Simulation summary

## ScPd2In7 [I4/mmm, #139], (100) surface plane, 9.0 Å thin film
BEEF-vdW results
remark: doubtful: it includes the strain energy of another functional's geometry
γ_surf: 0.7 J/m^2

## Hf5Ru4Co [P4/mmm, #123], (101) surface plane, 6.3 Å thin film
HSE results
remark: doubtful: it includes the strain energy of another functional's geometry
γ_surf: 2.8 J/m^2

## U2Co3Si [P6_3/mmc, #194], (10-10) surface plane, 8.7 Å thin film
PBEsol+SOC results
γ_surf: 2.5 J/m^2

## MgCdS2 [Pna2_1, #33], (010) surface plane, 8.1 Å thin film
GGA-PBEsol results
γ_surf: 0.5 J/m^2

## Sc4PdZnGa2 [R-3m, #166], (11-20) surface plane, 4.7 Å thin film
GGA-PBEsol results
γ_surf: 1.4 J/m^2

## Zr2IrZn [P2_1/m, #11], (001) surface plane, 12.2 Å thin film
SG4 results
remark: doubtful: it includes the strain energy of another functional's geometry
γ_surf: 2.3 J/m^2

## AgCuO2 [P2_1/c, #14], (010) surface plane, 8.2 Å thin film
rev-vdW-DF2 results
remark: doubtful: it includes the strain energy of another functional's geometry
γ_surf: 1.3 J/m^2

## In2Ga3P5 [I-4m2], (100) surface, 7.9 Å film
HSE results
γ_surf: 0.7 J/m^2

## La3Pt2Cu4 [C2/m, #12], (001) surface plane, 8.0 Å thin film
MACE-MPA-0 (machine-learned potential) results
γ_surf: 0.8 J/m^2

## Ti2Co2Pd [P4/mbm, #127], (101) surface plane, 6.6 Å thin film
r²SCAN results
γ_surf: 2.3 J/m^2

## platinum monoboride [P-3m1, #164], (10-10) surface plane, 10.6 Å thin film
r2SCAN+SOC results
γ_surf: 1.6 J/m^2

## MgNiSi [Pnma], (110) surface, 10.1 Å film
r2SCAN+rVV10 results
γ_surf: 2.0 J/m^2

## NbPd [P4/mmm], (101) surface, 9.2 Å film
PET-MAD-S 1.6 (machine-learned potential) results
γ_surf: 2.3 J/m^2

## NbPtAu [Cmcm, #63], (010) surface plane, 14.9 Å thin film
r²SCAN results
γ_surf: 2.6 J/m^2

## FeCo3 [I4/mmm, #139], (100) surface plane, 8.7 Å thin film
HSE results
remark: doubtful: it includes the strain energy of another functional's geometry
γ_surf: 1.9 J/m^2

## BaPtPdAl2 [Cmme, #67], (110) surface plane, 4.5 Å thin film
HSE results
remark: doubtful: it includes the strain energy of another functional's geometry
γ_surf: 0.8 J/m^2